Computed values

* CdTeSe (P2₁3, no. 198): r2SCAN+rVV10 cell volume per atom 27.5 Å³/atom
* CuBO2 (I-42d), temperature: 300: r2SCAN+U lattice thermal conductivity along the c axis at 300 K (BTE, r2SCAN+U) 10.78 W/(m·K)